First-principles data

At the HSE06+D3(BJ) level, GaHgSSe (R3m, #160) shows a calculated E_gap of 0.00 eV.
At the DFT-PBEsol level, TiNb₃C₂Ge₂ (P3m1, #156) shows a lowest zone-center optical phonon frequency (negative if imaginary) of 99.03 cm⁻¹, a basal-plane resistivity due to electron-phonon scattering at 300 K of 22.02 μΩ·cm, a phonon-limited electrical resistivity ρc at 300 K of 48.77 μΩ·cm, a λep of 0.770 and a conduction-electron mean free path at 300 K of 5.260 nm.
According to DFT-PBEsol, CdPb₆Te₇ (I4/mmm, #139) has an elastic Debye temperature θD of 183.4 K.
At the DFT-PBEsol level, Hf2Te3Se (Cm) shows an electronic density of states near the Fermi level (within about 0.4 eV) of 0.241 states/eV per atom.
Measurements on CaGa2S4 (orthorhombic, Fddd) find a band gap of 4.2 eV. According to GLLB-SC, CaGa2S4 (Cccm) has a calculated E_gap of 4.37 eV.
According to DFT (r2SCAN), RhCuAl4 (P3m1) has a mass density of 5.179 g/cc, an average nearest-neighbor distance of 2.608 angstrom, a lattice parameter a of 2.796 angstrom, a c-axis length of 13.00 angstrom and a mean bond length between the Rh site and its 12 nearest neighbours of 2.684 angstrom.
At the hybrid DFT (HSE06) level, Cu₃Si₂ (R3̄m, #166) (shear strain of +1.12% between the [0001] and [11̄00] directions) shows a calculated E_gap of 0.00 eV.
According to PET-OMAD-S (machine-learned potential), ordered Ba₁.₅Sr₀.₅Ag₂S₃ (Cm, #8) (at the lattice parameters of Ba₃SrAg₄Se₆) has a lowest zone-center optical phonon frequency (negative if imaginary) of 24.93 cm⁻¹.
According to rev-vdW-DF2, Al₃Cu₂Pd (P4/mmm, #123) has an electronic density of states near the Fermi level (within about 0.2 eV) of 0.246 states/eV per atom.
At the DFT-PBEsol level, In₂Pd₃S₂ (R3̄m, #166) shows a K0 of 85 GPa.
At the HSE06+BSE level, HfZrO4 (I-4m2) (at 10 GPa) shows a lowest direct exciton binding energy of 0.572 eV, a first bright exciton energy EX of 5.209 eV and a refractive index at 589 nm including excitonic effects of 2.140.
According to DFT (r2SCAN), Be₃MgH₄F₄ (C2, #5) has a mean electronic dielectric constant ε∞ of 2.020 and a n_avg (long-wavelength limit, mean over directions) of 1.421.